DFT results

compound	system	theory	remark	result
m-ZrO2 (110) slab in vacuum (P21/c, 8 cation layers)	39 Å² surface cell, 1 NH3 added to each of the top and bottom faces	r²SCAN+rVV10	not checked against measurements	spacing between cation layers 1 and 2 (counted from the surface, mean of both faces) 1.278 Å; spacing between cation layers 2 and 3 (counted from the surface, mean of both faces) 2.271 Å; spacing between cation layers 3 and 4 (counted from the surface, mean of both faces) 1.440 Å; spacing between cation layers 4 and 5 (counted from the surface, mean of both faces) 2.186 Å
t-Hf0.5Zr0.5O2 (110) slab in vacuum (P42/nmc, 5 cation layers)	indices in the a, b, c = 3.6, 3.6, 5.2 Å setting, Hf/Zr alternating plane by plane, adsorbate-free	r²SCAN+rVV10	not checked against measurements; the film left that phase as it relaxed, and what it became depends on the search	spacing between cation layers 1 and 2 (counted from the face with the higher vacuum level) 2.670 Å; spacing between cation layers 2 and 3 (counted from the face with the higher vacuum level) 2.649 Å; spacing between cation layers 3 and 4 (counted from the face with the higher vacuum level) 2.665 Å; spacing between cation layers 4 and 5 (counted from the face with the higher vacuum level) 2.653 Å
m-HfO2 (-101) slab in vacuum (P21/c, 8 cation layers)	35 Å² surface cell, 5 H2O added to each of the top and bottom faces	r²SCAN+rVV10	not checked against measurements; some molecules are loosely bound and turn easily; sensitive to the arrangement of H	spacing between cation layers 1 and 2 (counted from the face with the higher vacuum level) 1.889 Å; spacing between cation layers 2 and 3 (counted from the face with the higher vacuum level) 1.993 Å; spacing between cation layers 3 and 4 (counted from the face with the higher vacuum level) 1.971 Å; spacing between cation layers 4 and 5 (counted from the face with the higher vacuum level) 1.962 Å; spacing between cation layers 5 and 6 (counted from the face with the higher vacuum level) 1.972 Å; spacing between cation layers 6 and 7 (counted from the face with the higher vacuum level) 2.017 Å